## rhombohedral ordered In$_{0.4}$Al$_{0.6}$As$_{0.8}$Sb$_{0.2}$ (R3m, #160)
TASK results
mean electron effective mass: 0.11 m_e

## hexagonal Al5 Ti1 (P6$_{3}$22, #182)
PBEsol+SOC results
density of states within about 0.4 eV of the Fermi level: 0.691 states/eV per atom
largest spin moment on one atom: 0.535 μB
largest orbital moment on one atom, in size: 0.008 μB

## trigonal Hf1 I6 Ru1 (P$\bar{3}$1m, #162), under biaxial strain of +1.5% in the (0001) plane
rVV10 results
energy relative to the unstrained cell: 1.463 meV/atom
mean in-plane stress, positive in tension: 0.415 GPa

## tetragonal Co1 Pt8 (I4/mmm, #139), under biaxial strain of +1.5% in the (001) plane
r²SCAN+rVV10 results
density of states within about 0.2 eV of the Fermi level: 1.029 states/eV per atom
spin polarisation near the Fermi level: -18.65 %
largest spin moment on one atom: 2.343 μB
energy relative to the unstrained cell: 5.311 meV/atom
mean in-plane stress, positive in tension: 3.741 GPa

## trigonal Cd1 Cl6 P1 Tl1 (P312, #149)
MGGAC results
hole mass (harmonic mean over directions): 1.036 m_e

## orthorhombic Bi1 In1 S3 (Cmc2$_{1}$, #36)
rVV10 results
volume: 27.6 Å³/atom

## rhombohedral Li2 O6 Te1 Ti1 (R3, #146)
r2SCAN results
hole mass (harmonic mean over directions): 3.330 m_e
highest zone-centre vibration of the computed cell: 699.3 cm⁻¹

## trigonal Bi2 Cd1 K2 Sn1 (P3m1, #156)
HISS results
volume: 40.6 Å³/atom

## orthorhombic ordered Mg$_{0.5}$Zn$_{0.5}$Se (Pmc2$_{1}$, #26)
r²SCAN+D3(BJ)-ATM results
mean electron effective mass: 0.18 m_e

## L12 CrPd3 (Pm-3m), -1.5% uniaxial strain along [001], other dimensions held
r2SCAN results
net magnetic moment: 0.00 μB/atom

## Fe2PtPd (P4/mmm), +2.4% biaxial strain in the (001) plane, other dimensions held
EAM (force field) results
lowest optical phonon at the zone centre (negative if imaginary): 108.3 cm⁻¹

## tetragonal Cu2 Ni1 Sn1 (P4/mmm, #123)
PBEsol+SOC results
density of states within about 0.2 eV of the Fermi level: 0.443 states/eV per atom

## rhombohedral As1 Cs1 S1 Te1 (R3m, #160)
LDA results
theoretical smallest direct gap: 1.392 eV

## CaPb2SnTe4 (P4/mmm), +2.4% biaxial strain in the (001) plane
PBEsol results
remark: doubtful
mean electronic relative permittivity: 23.21
long-wavelength refractive index (mean over directions): 4.818

## monoclinic Nb1 Pd8 Zr3 (C2/m, #12)
PBEsol results
lowest optical phonon at the zone centre (negative if imaginary): -25.07 cm⁻¹

## MgAl2F8 (C2/m)
vdW-DF2 results
volume: 14.8 Å³/atom

## rhombohedral Bi2 S2 Se1 (R$\bar{3}$m, #166), uniaxial strain ε = +1.6% along [1$\bar{1}$00]
PET-OMat-S+D3(BJ) (machine-learned potential) results
volume: 26.8 Å³/atom

## orthorhombic Cu2 S2 Se2 Sn1 Zn1 (Fmm2, #42), superlattice with a 1 + 1 repeat
HSE06 results
theoretical band gap: 0.84 eV

## scheelite-type SrWO$_{4}$
HSE06 results
formation energy: -2.69 eV/atom
lab value: formation enthalpy -2.84 eV/atom (298 K)

## cubic O1 Y4 (Pm$\bar{3}$m, #221)
PBEsol results
volume: 23.3 Å³/atom

## orthorhombic Ag2 Se1 (Cmcm, #63)
PBEsol results
theoretical smallest direct gap: 0.441 eV
lab value: Ag2 Se1 (β, orthorhombic, P212121): band gap 0.15 eV (bulk)

## Al2In2BiAsSb2 (Fmm2)
HISS results
mean electron effective mass: 0.07 m_e

## Sr3PN (Cm)
PBE0 results
theoretical band gap: 1.76 eV

## hexagonal Hg1 Te1 (P6$_{3}$/mmc, #194)
r2SCAN results
density: 9.446 g/cm³
mean distance to the nearest neighbour: 3.069 Å
lattice constant a: 4.254 Å
lattice constant c: 7.363 Å
mean distance from the Hg site to its 6 nearest neighbours: 3.069 Å
lab value: Hg1 Te1 (F-43m): density 8.17 g/cm³